Calculated properties

According to HSE06, Na3VS2Se2 [Cmm2] (remark: doubtful: it includes the strain energy of another functional's geometry) has a formation enthalpy of -1.1 eV per atom.

At the LDA level, the mercury zinc telluride HgZn4Te5 [R3m] shows a formation enthalpy of -0.2 eV per atom.

At the SOGGA level, the strontium ruthenium phosphide SrRu2P2 [I4/mmm] shows a formation enthalpy of -0.9 eV per atom.

At the r2SCAN+SOC level, the tantalum niobium carbide TaNbC2 [P-6m2] shows a formation enthalpy of -0.6 eV per atom.

According to MACE-MPA-0 (machine-learned potential), intermetallic MgPdCuGa [F-43m] has a formation enthalpy of -0.4 eV per atom.

According to PBEsol, RuTi2 [I4/mmm] has a formation enthalpy of -0.5 eV per atom.

At the SCAN level, Mg2Cd4SeTe5 [P3m1] (remark: doubtful: it includes the strain energy of another functional's geometry) shows a formation enthalpy of -0.7 eV per atom.

According to PBEsol, intermetallic Pt4Pd3Al [I4/mmm] has a formation enthalpy of -0.4 eV per atom.

According to PBEsol, Cu3In [P63/mmc] has a formation enthalpy of 0.0 eV per atom.

At the LAK level, intermetallic Nb2VAu2 [I4/mmm] shows a formation enthalpy of -0.1 eV per atom.

According to r2SCAN+D3(BJ)-ATM, Rb2HOCl [P21/m] has a formation enthalpy of -1.8 eV per atom.

According to HSE06, the magnesium bismuth hafnium oxide MgBi2HfO6 [R3] has a formation enthalpy of -2.2 eV per atom.

According to RPA@r2SCAN, WMoSi2C4 [P3m1] has a formation enthalpy of 0.2 eV per atom.

According to PBEsol, Al2STeSe [Cc] has a formation enthalpy of -0.7 eV per atom.

According to PBEsol, intermetallic La2PdIrGa4 [Amm2] has a formation enthalpy of -0.7 eV per atom.

At the RPA@r2SCAN level, TaMo2WN4 [Amm2] shows a formation enthalpy of -0.5 eV per atom.